Computed values

[PET-OMAD-S (machine-learned potential)] In₂GaAlAs₄ (Cm): volume = 25 Å³/atom
[PET-OMAD-S (machine-learned potential)] Al₂NP (R3̄m): heat of formation = -0.6 eV atom⁻¹
[PW91] (1 0 0) CoPtGeSi surface (Pmn2₁), t_film = 7.0 Å: electronic DOS in a window of about ±0.2 eV centered on the Fermi energy = 0.652 states/eV per atom
[PBEsol] ordered Al₀.₂₅In₀.₇₅N (P4̄3m): volume = 14 Å³/atom